DFT results

Ir atom dissolved interstitially in amorphous TiSi$_2$O$_6$, q = +2 e, Fermi level in mid-gap, arithmetic mean over the global-minimum sites of the cells by r2SCAN (remark: not checked against measurements; a learned potential made the glass; the glass settled further in some cells) -> E$_{sol}$ (ref. bulk Ir) 3.50 eV, solution energy (atomic Ir reference) -3.60 eV